DFT results

| compound | method | remark | result |
|---|---|---|---|
| Fm-3m Cu(100) on I41/a CaWO4(001) | r2SCAN+rVV10 with HSE06 band edges | this method failed a lab check: a barrier's change between two metals on one substrate | electron injection barrier 0.699 eV; hole injection barrier 4.88 eV |
| hexagonal Ti5Si3 (10-10) on top of tetragonal BaO2 (001) | r2SCAN+rVV10 with HSE06 band edges | this method failed a lab check: a barrier's change between two metals on one substrate | electron injection barrier 1.41 eV; hole injection barrier 2.45 eV |
| trigonal Ta2C (0001) on top of tetragonal NaMgAs (001), lattice match 2 | r2SCAN+rVV10 with HSE06 band edges | this method failed a lab check: a barrier's change between two metals on one substrate | electron injection barrier 0.671 eV; hole injection barrier 1.08 eV |
| rutile-type GeO2 (101) covered by Pb (001) | r2SCAN+rVV10 with HSE06 band edges | - | electron injection barrier 0.625 eV |
| orthorhombic NiSi (001) on top of trigonal Nd2O2S (0001) | r2SCAN+rVV10 with HSE06 band edges | this method failed a lab check: a barrier's change between two metals on one substrate; 4f levels left out | electron injection barrier 1.07 eV; hole injection barrier 2.82 eV |
| Be on GaP (100) | r2SCAN with HSE06 band edges | this method failed a lab check: a barrier's change between two contacts on one III–V crystal; this method failed a lab check: a barrier's change between two nitrides or other such compounds on Si or Ge | electron injection barrier 0.980 eV; hole injection barrier 1.25 eV |
| orthorhombic Nb3B4 (001) on top of SnSe (100) [Pnma] | r2SCAN+rVV10 with HSE06 band edges | this method failed a lab check: a barrier's change between two metals on one substrate | electron injection barrier -0.272 eV; hole injection barrier 1.25 eV |
| Bi2O3 (−101) covered by Rh (111) | r2SCAN+rVV10 with HSE06 band edges | - | electron injection barrier 1.71 eV |
| a-Zr0.6Y0.4O1.8/4H-SiC insulator-semiconductor interface | r2SCAN with hybrid band edges | a learned potential made the glass; this method failed a lab check: barrier for electrons | electron injection barrier 0.368 eV |
| tetragonal PaAs2 (001) on top of orthorhombic SrBi2Ta2O9 (100) | r2SCAN+rVV10 with HSE06 band edges | this method failed a lab check: a barrier's change between two metals on one substrate | electron injection barrier 0.304 eV; hole injection barrier 3.43 eV |
| Fm-3m Cu(111) on Imma Ca3GeO(121) | r2SCAN+rVV10 with HSE06 band edges | this method failed a lab check: a barrier's change between two metals on one substrate | electron injection barrier 0.980 eV; hole injection barrier -0.370 eV |
| cubic YIr2 (110) on top of cubic GaSb (110) | r2SCAN+rVV10 with HSE06 band edges | this method failed a lab check: a barrier's change between two metals on one substrate | electron injection barrier 0.503 eV; hole injection barrier 0.112 eV |
| P63/mmc Cr2AlC(10-10) on R-3m NaScO2(0001) | r2SCAN+rVV10 with HSE06 band edges | this method failed a lab check: a barrier's change between two metals on one substrate | electron injection barrier 3.80 eV; hole injection barrier 1.99 eV |
| BeO (10−10) covered by Cr (110) | r2SCAN+rVV10 with HSE06 band edges | - | electron injection barrier 5.04 eV |
| P63/mcm Zr5Al3C(10-10) on Pbam Bi2Al4O9(100) | r2SCAN+rVV10 with HSE06 band edges | this method failed a lab check: a barrier's change between two metals on one substrate | electron injection barrier 0.283 eV; hole injection barrier 3.58 eV |
| Ga (010) contact to monolayer MoSe2 | r2SCAN+rVV10 with HSE06 band edges | this method failed a lab check: a barrier's change between two contacts, against spectra | electron injection barrier 0.674 eV; hole injection barrier 1.13 eV |